Compound; Space group; System; Method; Result
hexagonal ScRhGe; P-62m, No. 189; -0.8% uniaxial strain along [11-20]; SevenNet-l3i5 (machine-learned potential); volume 17 Å³/atom
rhombohedral Ni2CrTaO6; R3, No. 146; -; PBEsol+DMFT; "maximum PM-phase persistent d-shell moment 2.916 μ_B; largest instantaneous d-shell magnetic moment 3.059 μ_B"